## S1 Te5 Zn6 (P3m1), (101̄0) plane strained biaxially by +3%, remaining dimensions unchanged
DFT (PBEsol) results
energy relative to the unstrained cell: 16.72 meV/atom
mean in-plane stress, positive in tension: 3.281 GPa

## Cr2 Fe1 (Fmmm)
PET-OMat-S (machine-learned potential) results
lowest optical phonon at the zone centre (negative if imaginary): 138.5 cm⁻¹

## C2 Cr1 (P6/mmm)
DFT (PBEsol) results
remark: not the ground state
orbital moment of the most magnetic element: -0.004 μB

## URh2Ge2 (I4/mmm), +2.4% uniaxial strain along [100]
DFT (r2SCAN) results
net magnetic moment: 0.04 μB/atom

## Cl6 Ge1 Mn2 (C2/m)
DFT-LDA results
largest spin moment on one atom: 4.338 μB

## Ag2 Au1 Cs1 S2 (C2/c)
DFT-LDA results
remark: doubtful: it includes the strain energy of another functional's geometry
formation energy: -0.43 eV/atom

## IF5 (Cmc21)
evGW0@PBEsol results
theoretical band gap: 9.30 eV

## Au4 Ca1 Pt2 (I4/mmm), -2.4% [110] uniaxial strain
hybrid DFT (HSE06) results
theoretical band gap: 0.00 eV